Compound & Space group & System & Theory & Remark & Result \\
\hline
CO on the (001) face of Al/Cu-terminated η2-CuAl in the b < c < a setting & - & - & detailed balance with unit sticking on RPBE//rev-vdW-DF2 & the same calculation in rev-vdW-DF2 missed its lab check on binding energies & log10 of the desorption rate constant in s⁻¹ (200 °C) 11.0; log10 of the desorption rate constant in s⁻¹ (300 °C) 11.7; log10 of the desorption rate constant in s⁻¹ (400 °C) 12.1 \\
bare (111)-oriented palladium surface & - & ordered monolayer of the thiol C12H26S (R-SH → RS* + ½ H2, R = dodecyl) & BEEF-vdW on rev-vdW-DF2 geometries & this kind of calculation missed its lab check; r2SCAN+rVV10's magnetism here may be an artefact & packing density with the lowest energy per molecule (out of 3.81, 4.36 and 5.09) 3.81 molecules/nm² \\
the reaction CHCHCHCHCCH2C* + O* → CHCCHCHCCH2C* + OH* on Ir(100) & - & - & RPBE//rev-vdW-DF2 & - & activation barrier from the separately adsorbed reactants 1.37 eV \\
a-InGaO (In:Ga = 1:5) & - & O atom (bonded to 3 Ga; 2.53 Å from the defect) at an O vacancy holding two H (charge 0; as two H on metals; the missing O was bonded to 3 Ga; nearest metals Ga at 2.0 Å, Ga at 2.1 Å, Ga at 2.5 Å, Ga at 3.4 Å and In at 3.5 Å) & DFT (r2SCAN) & not checked against measurements; a learned potential made the glass; with the core hole its sign may differ & initial-state O 1s binding-energy shift (relative to its element's mean in the defect-free film) 0.13 eV; initial-state O 1s binding-energy shift (relative to the same atom without the defect) -0.02 eV \\
4H-silicon carbide & P6$_{3}$mc & substitutional Al impurity at the C site, quasi-cubic C site, spin moment 1 μB in charge state +4 and 2 μB in charge state +3 & HISS & it has rearranged away from the named sites; the spin is unsure; an unsure charge correction; this method missed its lab check & transition level above valence band (+4/+3) 0.69 eV; transition level below conduction band (+4/+3) 2.99 eV \\
the aqueous cleavage of the Si-O bond of Si(CH3)2(OH)-OSi(OH)3 (a cluster model of a low-k organosilicate) by H2PO4⁻ & - & 3 further explicit waters, etchant at 1 mol/L, associative path & ωB97M-V/SMD//B3LYP-D4 & this method missed its lab check & electronic energy of the reactant complex relative to the separated reactants -75.1 kJ/mol; electronic energy of the first transition state relative to the separated reactants (Si-O forms and H transfer) 16.6 kJ/mol; electronic energy of the first intermediate relative to the separated reactants (adduct) 12.4 kJ/mol; electronic energy of the second transition state relative to the separated reactants (H transfer) 30.0 kJ/mol; electronic energy of the second intermediate relative to the separated reactants (adduct) -2.1 kJ/mol; electronic energy of the third transition state relative to the separated reactants (Si-O breaks and 2 H transfers) 27.3 kJ/mol \\
reaction AlH2(MeCp)* → AlH(MeCp)* + H* on Al-terminated D023-ZrAl3(110) & - & - & rev-vdW-DF2 & this method puts whole depositions too far uphill & reaction energy (each species adsorbed separately) 0.22 eV \\
diffusion of the interstitial C along the coincidence interface of tetragonal WSi2(110) with Si-terminated 3C-SiC(111) & - & surface cell ratio 4:9, misorientation 0.2°, ε1 = -1.7% and ε2 = -2.5% in SiC & DFT (r2SCAN) & this method missed its lab check; an idealized interface & segregation energy from the same defect in bulk WSi2 (negative if bound) -4.63 eV \\
clean (100) facet of the cubic polymorph of TaN (distorted structure) & - & surface Ta atom (bonded to H and 5 N; 0.6 Å below the adsorbate-free surface's top heavy atom; one of 3 alike) beside intact adsorbed trisilylamine, θ = 0.65 nm⁻² & PBEsol ΔSCF on r2SCAN+rVV10 geometries & its lab check passed, but had no case like this; the thin slab distorts; the surface is metastable, as it has a lower form; the slab is probably too thin, so it may be 0.4 eV off; its calibration, in a metal, may not carry over; at best metastable, as a reacted form is lower; a bond of the surface opens & core-level Ta 4f7/2 binding energy (from the Fermi level, calibrated to one measured line) 23.53 eV \\
N on O's site in amorphous Ga-Zn oxide (Ga:Zn = 2:1) & - & mean over sites, Fermi level at the conduction band minimum, against ½N2 and ½O2 & hybrid DFT (HSE06) & a learned potential made the glass; not checked against measurements, and a related check on crystals missed & formation energy (charge +1) 6.08 eV; formation energy (charge -1) 3.21 eV \\
bare (110)-oriented copper surface & - & ordered monolayer of the carboxylic acid C19H38O2 (R-COOH → RCOO* + ½ H2, R = octadecyl), 3.72 molecules/nm², 1 per cell & r2SCAN+rVV10 on rev-vdW-DF2 geometries & not checked against measurements & work function of the uncoated surface 4.55 eV \\
bimolecular oxidative-addition reaction between RhH(CO)$_{3}$(g) and HBr(g) producing RhH$_{2}$Br(CO)$_{3}$(g) & - & - & PBE0-D3(BJ)//ωB97X-D3(BJ) & the same calculation in ωB97M-V missed its lab check on activation energies & activation enthalpy at 298 K (from separated reactants, singlet path) 8.1 kJ/mol \\